Sn3In5Cu3Sb [Amm2, #38], [010] axis strained uniaxially by -0.8% / revPBE+D3(BJ) / DOS near EF (about ±0.4 eV): 0.400 states/eV per atom
orthorhombic dicobalt phosphide, (100) in-plane biaxial strain of +2.4% / PBEsol (remark: doubtful) / DOS near EF (about ±0.4 eV): 0.871 states/eV per atom
ReMo3S8 [P-6m2, #187], under an applied pressure of 1 GPa / PBE+D3(BJ) / DOS near EF (about ±0.4 eV): 0.253 states/eV per atom
MoTi3N2 [Pc, #7] / PBEsol / DOS near EF (about ±0.4 eV): 0.568 states/eV per atom / energy relative to the Imm2 ordering: -12.62 meV atom⁻¹
Ir6MoTi5 [Pm, #6], (010) in-plane biaxial strain of -1.5% / PBEsol / DOS near EF (about ±0.4 eV): 0.734 states/eV per atom / strain-induced change in total energy: 8.531 meV atom⁻¹ / avg. in-plane stress (+ = tension): -6.403 GPa
ordered In0.5Al0.5Sb [Cm, #8], +2% [010] uniaxial strain, lateral dimensions fixed / PBEsol / DOS near EF (about ±0.4 eV): 0.537 states/eV per atom / strain-induced change in total energy: 2.698 meV atom⁻¹ / uniaxial tensile stress (negative in compression): 1.608 GPa
TaNbN2 [P-6m2] / PBE / DOS near EF (about ±0.4 eV): 0.091 states/eV per atom / energy relative to the P-62m ordering: -0.279 meV atom⁻¹
Sn3Fe13 [Pm-3m, #221], under an applied pressure of 10 GPa / PBEsol / DOS near EF (about ±0.4 eV): 0.903 states/eV per atom / spin polarization around the Fermi energy: -18.19 % / largest atomic spin magnetic moment: 2.542 Bohr magnetons
ordered Ta5Ge1.5Si1.5 [Fmm2, #42], [100] axis strained uniaxially by +0.8% / LDA / DOS near EF (about ±0.4 eV): 0.379 states/eV per atom
ordered ZrGe0.5Si1.5 [C2/m, #12] / PBEsol / DOS near EF (about ±0.4 eV): 0.266 states/eV per atom
CuAgRbBr4 [P42/mmc, #131], (100) in-plane biaxial strain of +1% / r2SCAN+D3(BJ) / DOS near EF (about ±0.4 eV): 0.176 states/eV per atom
Ti5Ge3 [P63/mcm, #193] / PBEsol / DOS near EF (about ±0.4 eV): 0.733 states/eV per atom